Formula; Method; Remark; Result
bilayer Td-MoTe2; r2SCAN+rVV10; -; "normal stiffness 44.2 GPa/nm; shear stiffness 15.6 GPa/nm; gap between the layers' outermost nuclei 3.044 Å"
two-layer arsenic; r2SCAN+rVV10; this method failed a lab check: normal stiffness; normal stiffness 24.8 GPa/nm
bilayer Na2Sn(OH)6; r2SCAN+rVV10; this method failed a lab check: normal stiffness; normal stiffness 124.8 GPa/nm
double-layer NbSe₂Br₂; r2SCAN+rVV10; -; "normal stiffness 42.3 GPa/nm; shear stiffness 11.7 GPa/nm; gap between the layers' outermost nuclei 2.332 Å"